DFT results

compound	system	method	remark	result
monoclinic HfO₂(001) after fluorination, with 7.6 F atoms/nm² in bridge sites	surface O atom (bonded to 2 Hf, and to Zr of the adsorbate; 0.2 Å below the adsorbate-free surface's top heavy atom) beside intact adsorbed ZrCl4, coverage = 0.95/nm2	PBEsol ΔSCF on r2SCAN+rVV10 geometries	its lab check passed, but had no case like this; one of several forms of this termination; the surface is metastable, as it has a lower form	O 1s core-level binding energy (CLBE, from the surface's pre-adsorption vacuum level, aligned to one measured peak) 536.56 eV; XPS chemical shift of O 1s from the substrate component 0.04 eV
TaN(001)/monoclinic HfO₂(001)/TaN(001)	added O atom (bonded to 4 Ta at 2.02 to 2.12 Å; 3.4 Å into the electrode from the electrode's outer plane) at interstitial O (3.4 Å into the electrode from the electrode's outer plane) in a stack	LAK ΔSCF on r2SCAN geometries	atoms' shifts narrowly missed their lab check; one small model of the interface; the stack has a lower, rebuilt form; includes a wider rearrangement of the stack	O 1s BE (vs. EF, calibrated to one measured line) 531.22 eV
pristine W(110)	O atom (bonded to H and O) of intact adsorbed H2O2, coverage = 0.88/nm2	PBEsol ΔSCF on r2SCAN+rVV10 geometries	its lab check passed, but had no case like this; at best metastable, as a reacted form is lower	O 1s binding energy (referenced to the Fermi level, calibrated to one measured line) 531.10 eV
hydroxylated α-Al2O3(0001), with 5.1 terminal OH and 5.1 bridging OH per nm²	surface O atom (bonded to 3 Al; accepting an H bond from O; 2.4 Å below the adsorbate-free surface's top heavy atom) beside intact adsorbed pyridine, coverage 0.73 per nm²	r2SCAN ΔSCF on r2SCAN+rVV10 geometries	a bond of the surface opens	O 1s core-level binding energy (CLBE, from the surface's pre-adsorption vacuum level, aligned to one measured peak) 536.46 eV; XPS chemical shift of O 1s from the substrate component -0.06 eV; O 1s XPS shift due to initial-state effects, measured from the substrate's own peak -0.23 eV; core-hole screening contribution to the O 1s BE shift relative to the substrate signal 0.17 eV
monoclinic HfO2(001) between Ti3AlC(001) electrodes	O atom (bonded to 1 Al at 1.82 Å and 2 Hf at 2.06 to 2.10 Å; bonded to the added Al; 1.8 Å into the monoclinic HfO2(001) from the electrode's outer plane) at Al on Ti's site (in the electrode's outer plane) in a stack	PBEsol ΔSCF on r2SCAN geometries	atoms' shifts narrowly missed their lab check; one small model of the interface; the stack's own moments are left out; the oxide's binding energies are probably too high	O 1s BE (vs. EF, calibrated to one measured line) 531.20 eV
hydroxylated anatase TiO₂ (001) facet with 4.7 singly coordinated OH groups per nm²	O atom (bonded to Mo) of intact adsorbed MoO2Cl2, coverage = 0.78/nm2	r2SCAN ΔSCF on r2SCAN+rVV10 geometries	its lab check passed, but had no case like this; the real surface's full reconstruction is left out	O 1s core-level binding energy (CLBE, from the surface's pre-adsorption vacuum level, aligned to one measured peak) 537.13 eV; XPS chemical shift of O 1s from the substrate component 1.48 eV; O 1s XPS shift due to initial-state effects, measured from the substrate's own peak 1.24 eV; core-hole screening contribution to the O 1s BE shift relative to the substrate signal 0.24 eV
amorphous Ta₂O₅ bearing 4.7 OH groups per square nanometer	surface O atom (bonded to 2 Ta, and to Zr of the adsorbate; 1.7 Å below the adsorbate-free surface's top heavy atom) beside the adsorbed product of the step O-Zr(NMe2)3* + H2O → O-Zr(NMe2)2(OH)* + HNMe2 (earlier: Zr(NMe2)4 binds at O-H and loses NMe2 as HNMe2), coverage = 0.79/nm2	r2SCAN ΔSCF on r2SCAN+rVV10 geometries	its lab check passed, but had no case like this; one small patch, and a learned potential made the glass; the surface is metastable, as it has a lower form; one NMe2 had taken a further hydrogen beforehand, which the equation doesn't show; the product may have lower forms	O 1s core-level binding energy (CLBE, from the surface's pre-adsorption vacuum level, aligned to one measured peak) 535.18 eV; XPS chemical shift of O 1s from the substrate component -0.06 eV; O 1s XPS shift due to initial-state effects, measured from the substrate's own peak -0.14 eV; core-hole screening contribution to the O 1s BE shift relative to the substrate signal 0.08 eV
hydroxylated hexagonal La2O3(0001), with 10.0 OH per nm²	surface O atom (bonded to H and 2 La; accepting an H bond from O; 0.2 Å above the adsorbate-free surface's top heavy atom) beside intact adsorbed MeOH, coverage 0.83 per nm²	HSE06 ΔSCF on r2SCAN+rVV10 geometries	its lab check passed, but had no case like this; one of several forms of this termination; the surface is metastable, as it has a lower form; a bond of the surface opens; a little less sure, as it converged slowly	O 1s core-level binding energy (CLBE, from the surface's pre-adsorption vacuum level, aligned to one measured peak) 534.85 eV
pristine Ta(110)	O atom (bonded to 3 Ta of the surface) of reacted OH (split into O (on Ta) and H (on Ta)), coverage = 0.81/nm2	PBEsol ΔSCF on r2SCAN+rVV10 geometries	other products may be lower	O 1s binding energy (referenced to the Fermi level, calibrated to one measured line) 530.74 eV
hydroxylated (1̄11) surface of monoclinic ZrO₂ with 4.5 bridging OH groups per nm²	O atom (bonded to C, and to Zr of the surface) of intact adsorbed CoCp(CO)2, coverage = 0.75/nm2	PBEsol ΔSCF on r2SCAN+rVV10 geometries	its lab check passed, but had no case like this; less sure, as electrons probably drifted into a level that the hole pulls down	O 1s core-level binding energy (CLBE, from the surface's pre-adsorption vacuum level, aligned to one measured peak) 538.65 eV; XPS chemical shift of O 1s from the substrate component 3.82 eV
bare, unpassivated (111) Cu₂O	surface O atom (bonded to Cu, and to C and Ga of the adsorbate; 0.8 Å above the adsorbate-free surface's top heavy atom) beside reacted GaEt3 (split into C4H10Ga (on O) and C2H5CuO (with CuO from the slab, with no bond to the surface)), coverage = 0.81/nm2	PBEsol ΔSCF on r2SCAN+rVV10 geometries	its lab check passed, but had no case like this; another termination may be more stable; the surface is metastable, as it has a lower form; includes a rearrangement of the slab; other products may be lower	O 1s core-level binding energy (CLBE, from the surface's pre-adsorption vacuum level, aligned to one measured peak) 536.23 eV; XPS chemical shift of O 1s from the substrate component 0.23 eV
hydroxylated bixbyite In₂O₃(111) surface with 3.4 bridging OH groups per nm²	surface O atom (bonded to In, and to Sn of the adsorbate; accepting an H bond from O; 0.7 Å above the adsorbate-free surface's top heavy atom) beside the adsorbed product of the step O-Sn(NMe2)3* + H2O → O-Sn(NMe2)2(OH)* + HNMe2 (earlier: Sn(NMe2)4 binds at O-H and loses NMe2 as HNMe2), coverage = 0.56/nm2	r2SCAN ΔSCF on r2SCAN+rVV10 geometries	its lab check passed, but had no case like this; the product may have lower forms	O 1s core-level binding energy (CLBE, from the surface's pre-adsorption vacuum level, aligned to one measured peak) 533.70 eV; XPS chemical shift of O 1s from the substrate component -0.17 eV; O 1s XPS shift due to initial-state effects, measured from the substrate's own peak -0.49 eV; core-hole screening contribution to the O 1s BE shift relative to the substrate signal 0.32 eV
(101̄0) surface of AlN with one OH group bound to each outermost aluminum atom and one hydrogen atom to each outermost nitrogen atom	surface O atom (bonded to Al, and to Si of the adsorbate; level with the adsorbate-free surface's top heavy atom) beside the adsorbed product of the step O-H* + SiH3(NiPr2) → O-SiH3* + HNiPr2, coverage = 1.08/nm2	HSE06 ΔSCF on r2SCAN+rVV10 geometries	its lab check passed, but had no case like this; the surface is metastable, as it has a lower form; the product may have lower forms	O 1s core-level binding energy (CLBE, from the surface's pre-adsorption vacuum level, aligned to one measured peak) 536.01 eV
amorphous InGaZnO₄ bearing 6.9 OH groups per square nanometer	surface O atom (bonded to Ga and Zn, and to Ta of the adsorbate; 0.9 Å below the adsorbate-free surface's top heavy atom) beside the adsorbed product of the step O-Ta(NtBu)(NEt2)2* + H2O → O-Ta(NtBu)(NEt2)(OH)* + HNEt2 (earlier: Ta(NtBu)(NEt2)3 binds at O-H and loses NEt2 as HNEt2), coverage = 0.86/nm2	r2SCAN ΔSCF on r2SCAN+rVV10 geometries	its lab check passed, but had no case like this; one small patch, and a learned potential made the glass; the surface is metastable, as it has a lower form; the product may have lower forms	O 1s core-level binding energy (CLBE, from the surface's pre-adsorption vacuum level, aligned to one measured peak) 534.73 eV; XPS chemical shift of O 1s from the substrate component 0.18 eV; O 1s XPS shift due to initial-state effects, measured from the substrate's own peak -0.23 eV; core-hole screening contribution to the O 1s BE shift relative to the substrate signal 0.41 eV
pristine Ir(111)	O atom (in C4H10AlO; bonded to C and Al, and to Ir of the surface) of the adsorbed product of the step AlMe2(OiPr) → AlMe(OiPr)* + Me*, coverage = 0.98/nm2	RPBE ΔSCF on r2SCAN+rVV10 geometries	its lab check passed, but had no case like this; the product may have lower forms	O 1s binding energy (referenced to the Fermi level, calibrated to one measured line) 530.97 eV
α-cristobalite SiO₂(101) surface with 2.4 OSi(CH3)3 and 2.4 OH groups per nm²	surface O atom (bonded to H and Si, and to Sn of the adsorbate; 3.3 Å below the adsorbate-free surface's top heavy atom) beside intact adsorbed SnCl4, coverage = 0.61/nm2	r2SCAN ΔSCF on r2SCAN+rVV10 geometries	its lab check passed, but had no case like this; one of several forms of this termination	O 1s core-level binding energy (CLBE, from the surface's pre-adsorption vacuum level, aligned to one measured peak) 538.46 eV; XPS chemical shift of O 1s from the substrate component 1.19 eV; O 1s XPS shift due to initial-state effects, measured from the substrate's own peak 1.28 eV; core-hole screening contribution to the O 1s BE shift relative to the substrate signal -0.09 eV
bare w-ZnO(101̄0)	surface O atom (bonded to H and 3 Zn; level with the adsorbate-free surface's top heavy atom) beside reacted HCl (split into Cl (on Zn) and H (on O)), coverage = 0.75/nm2	PBEsol ΔSCF on r2SCAN+rVV10 geometries	its lab check passed, but had no case like this; other products may be lower	O 1s core-level binding energy (CLBE, from the surface's pre-adsorption vacuum level, aligned to one measured peak) 537.56 eV; XPS chemical shift of O 1s from the substrate component 1.94 eV
bare (010) face of beta-Ga₂O₃	O atom (in O2; bonded to O, and to Ga of the surface; accepting an H bond from O; one of 2 alike) of reacted H2O2 (split into O2 (on Ga) and 2 × H (on O)), coverage = 0.73/nm2	r2SCAN ΔSCF on r2SCAN+rVV10 geometries	its lab check passed, but had no case like this; the surface is metastable, as it has a lower form; other products may be lower; less sure, as electrons probably drifted into a level that the hole pulls down	O 1s core-level binding energy (CLBE, from the surface's pre-adsorption vacuum level, aligned to one measured peak) 537.58 eV; XPS chemical shift of O 1s from the substrate component 1.24 eV; core-hole screening contribution to the O 1s BE shift relative to the substrate signal 0.32 eV
pristine Mo(110)	O atom (in C11H10Co2O5; bonded to C) of the adsorbed product of the step CCTBA → CO* + C11H10Co2O5* (CCTBA dissociates at its Co-C bond), coverage = 0.89/nm2	RPBE ΔSCF on r2SCAN+rVV10 geometries	its lab check passed, but had no case like this; the product may have lower forms; a charge-transfer final state, so the main line may lie higher	O 1s binding energy (referenced to the Fermi level, calibrated to one measured line) 532.65 eV